| compound | system | functional | Ir–Ir distance across the most strained bond at 0% strain [Å] | radius of the largest cavity at a strain of 0%, from its centre to the nearest nucleus [Å] |
|---|---|---|---|---|
| thorium substituted into the Σ9 (221)[1-10] symmetric tilt grain boundary of fcc iridium | boundary decorated with one Th atom per 0.45 nm², elongated along its normal at 0 K with the cross-section held fixed, bicrystal cell of 76 sites, smallest width 5.4 Å, interboundary distance 13 Å, strain computed from the undecorated bicrystal's length | r2SCAN | 2.84 | 2.1 |